Computed values

Si: the Si(001) surface with 1 Ge, 1 P and 3 H added, structure a86d7f by PBEsol => energy from the start -0.16 eV
HfO2: polar orthorhombic HfO2 with 1 Al, 1 La and 1 O added, and 2 Hf removed, in charge state −2, structure 627913 by PBEsol => energy from the start -0.52 eV